According to r2SCAN meta-GGA, Ge₂SeS₂(100) surface (P2₁/c) has a surface formation energy of 0.04 J m-2. At the r2SCAN+rVV10 level, BeZr₄Ta₂Br₁₂(3-10) surface (P-1) shows a surface formation energy of 0.23 J m-2.